First-principles data

crystal, system, method, remark, HOMO level of the slab's upper half relative to vacuum [eV], vacuum-referenced CBM projected on the upper half of the slab [eV]
amorphous Al2O3 with 0.9 oxygen atoms per nm² of its clean surface exchanged for bromine at 2 Br per O, 1.11 nm² supercell, HSE06//r2SCAN+rVV10, "a rebuilt layer, which a real surface needn't reach; one patch of a glass that a learned potential made", -7.93, -3.23